RhTe6I3 (#167), I-site F, equilibrated with the crystal's decomposition phases | r2SCAN+rVV10 with HSE06 band edges | defect formation energy ΔHD,q (q = +2, EF = EV) 0.98 eV | defect formation energy ΔHD,q (q = 0, EF = EV) 0.64 eV | defect formation energy ΔHD,q (q = -1, EF = EV) 2.44 eV | defect formation energy ΔHD,q (q = -2, EF = EV) 3.46 eV
orthorhombic ZrCaO3 | r2SCAN with HSE06 band edges | p-type Fermi-level pinning energy relative to the valence band maximum 1.75 eV | depth of the n-type pinning level below EC 0.23 eV
Al12Mo(211) surface (#204), half a plane of Al termination above Al | r2SCAN meta-GGA | E_surf 1.3 J m-2
Au2TiAl (Fm-3m), (111) surface, ending in Au over Ti | r2SCAN meta-GGA | vacuum work function 4.8 eV
BaZnSnS4 (Fdd2), Ni on Sn's site, site 16b at 0.07 0.38 0.29 | r2SCAN+rVV10 with HSE06 band edges (remark: further charges may be stable) | photoluminescence linewidth at room temperature for recombination of a conduction-band electron with the defect in charge state 0 0.43 eV
AlScTeO6 (#163), Sc vacancy | r2SCAN with HSE06 band edges | photoluminescence linewidth at room temperature for recombination of a conduction-band electron with the defect in charge state -2 0.76 eV
NiAs-type SnCu, neutral Cu vacancy, under copper-rich conditions | r2SCAN meta-GGA | defect formation enthalpy ΔHf 0.5 eV
Hf2Al (I4/mcm), (100) surface, ending in half a plane of Al over Hf | r2SCAN meta-GGA | vacuum work function 4.1 eV